Calculated properties

PBEsol run on Al1 Mo2 Rh1 [P4/mmm] finished: formation energy = -0.16 eV/atom
r2SCAN run on Hg1 Mg5 S4 Se2 [P3m1] finished: formation energy = -1.35 eV/atom
r2SCAN+D3(BJ)+SOC run on Al1 Lu4 Mg3 [P4/mmm], (001) in-plane biaxial strain of -1.2% finished: density of states within about 0.2 eV of the Fermi level = 0.720 states/eV per atom, energy relative to the unstrained cell = 1.344 meV/atom, mean in-plane stress, positive in tension = -0.668 GPa
sX-LDA run on Ag1 Bi1 Ca2 Se4 [P2/m] finished: calculated band gap = 1.42 eV